First-principles data

Formula & System & Theory & Remark & Quadrupole interaction constant C_Q of the ⁷¹Ga nucleus [MHz] \\
\hline
a-InGaZnO4 & Ga atom (bonded to 5 O; 2.34 Å from the defect) at an O vacancy holding two H (charge +2; as one H on metal and a hydroxyl; the missing O was bonded to 2 In, 1 Ga and 1 Zn; nearest metals In at 2.0 Å, Zn at 2.1 Å, Ga at 2.3 Å, In at 2.8 Å and Zn at 3.2 Å) & LAK on r2SCAN geometries & such values missed their lab check; a learned potential made the glass & -12.3 \\